CCSD(T)-corrected RPA+rSE//r2SCAN+rVV10 run on HCl adsorbate on Si(111) with a complete Si–F termination layer, adsorbed without dissociation, 0.87/nm² (remark: not checked against measurements; an idealized termination) finished: adsorption energy (negative if bound) = -0.10 eV
r2SCAN+rVV10 run on bis(hexafluoroacetylacetonato)palladium adsorbed on α-cristobalite SiO2(101) with 4.9 single silanols per nm², adsorbed without dissociation, 0.61/nm² (remark: this method missed its lab check) finished: adsorption energy (negative if bound) = -1.27 eV
rev-vdW-DF2 run on AlF2I adsorbed on the Al-terminated (110) surface of γ-TiAl (remark: this method missed its lab check) finished: adsorption energy (negative if bound) = -2.28 eV, formation energy (against Al(s), HF(g), HI(g) and H2(g)) = -5.66 eV
RPA@PBEsol//r2SCAN+rVV10 run on MoOCl4 on the hydroxylated (-111) facet of monoclinic-phase HfO2 bearing both terminal (2.3 nm⁻²) and bridging (2.3 nm⁻²) OH, adsorbed without dissociation, 0.76/nm² (remark: not checked against measurements; partly dissociated, with a bond stretched by over 18%; a bond of the surface opens) finished: adsorption energy (negative if bound) = -2.42 eV
CCSD(T)-corrected RPA+rSE//r2SCAN+rVV10 run on RuCp2 adsorbed on amorphous Si3N4 with 4.3 NH2 and 4.3 NH per nm², adsorbed without dissociation, 0.86/nm² (remark: not checked against measurements; the cluster correction is less sure than usual; one small patch, and a learned potential made the glass; the surface is metastable, as it has a lower form) finished: adsorption energy (negative if bound) = -0.67 eV
RPBE-D3//r2SCAN+rVV10 run on SiMe3(NHSiMe3) adsorbed on hydroxylated anatase TiO2(001), with 4.7 terminal OH per nm², adsorbed without dissociation, 0.78/nm² (remark: not checked against measurements; the real surface's reconstruction is left out) finished: adsorption energy (negative if bound) = -1.09 eV
RPBE run on HI adsorbed on bare Mo(110), coverage 0.89 per nm², intact (remark: the same calculation in r2SCAN+rVV10 missed its lab check; at best metastable, as a reacted form is lower in r2SCAN+rVV10) finished: adsorption energy (negative if bound) = -0.35 eV
ωB97M-V//r2SCAN+rVV10 run on benzotriazole adsorbed on fluorinated α-Al2O3(0001), with 15.3 bridging F per nm², coverage 0.73 per nm², intact (remark: not checked against measurements) finished: adsorption energy (negative if bound) = -0.59 eV
r2SCAN+rVV10 run on hexafluoroacetylacetone (enol) adsorbed on hydroxylated bixbyite Y2O3(111), with 3.1 bridging OH per nm², adsorbed without dissociation, 0.52/nm² (remark: not checked against measurements; at best metastable, as a reacted form is lower in r2SCAN+rVV10) finished: adsorption energy (negative if bound) = -2.65 eV
optB88-vdW//rev-vdW-DF2 run on SiH4 adsorbed on Si-terminated C54-TiSi2(111) precovered with 8.8 Br per nm², 1.36 nm² cell (remark: the same calculation in rev-vdW-DF2 missed its lab check on clean surfaces; the surface itself rearranges; the layer rearranges into a lower form than its reference; the layer has a lower arrangement that the search missed; the search may have missed a lower arrangement of the layer; may include a further rebuilding of the surface; the layer is metastable) finished: adsorption energy (negative if bound) = -0.31 eV
r2SCAN+rVV10//rev-vdW-DF2 run on Ru(10-11) with adsorbed CH3CH(CH3)CH3 (remark: the same calculation in rev-vdW-DF2 missed its lab check) finished: adsorption energy (negative if bound) = -0.71 eV, formation energy (against CH4(g) and H2(g)) = 1.44 eV
rev-vdW-DF2 run on HCl* on Si-terminated CoSi2(111) (remark: this method missed its lab check) finished: adsorption energy (negative if bound) = -0.22 eV
optB88-vdW//rev-vdW-DF2 run on SiHBr3 adsorbed on W(110) (remark: the same calculation in rev-vdW-DF2 missed its lab check; some starts fell apart, so it may be short-lived) finished: adsorption energy (negative if bound) = -0.93 eV, formation energy (against HBr(g), SiH4(g) and H2(g)) = -3.29 eV
rev-vdW-DF2 run on Zr(NEtMe)4 adsorbed on bare Co(0001), adsorbed without dissociation, 0.68/nm² (remark: the same calculation in r2SCAN+rVV10 missed its lab check) finished: adsorption energy (negative if bound) = -2.12 eV
rev-vdW-DF2 run on adsorbed Cl atom on Si-terminated tetragonal MoSi2(112) in the presence of preadsorbed N (7.3 atoms nm⁻²), in-plane cell area 1.24 nm² (remark: this method missed its lab check on clean surfaces; the surface itself rearranges; the layer has a lower arrangement that the search missed; may include a further rebuilding of the surface) finished: adsorption energy (negative if bound) = -3.77 eV, change in adsorption energy from the clean surface (positive if weaker) = 0.01 eV
rev-vdW-DF2//r2SCAN+rVV10 run on AsH3 adsorbed on Si0.5Ge0.5(100) terminated by OH at every dimer Si and H at every dimer Ge, on alternating sides of the row, adsorbed without dissociation, 0.82/nm² (remark: not checked against measurements; one random arrangement of the alloy) finished: adsorption energy (negative if bound) = -0.25 eV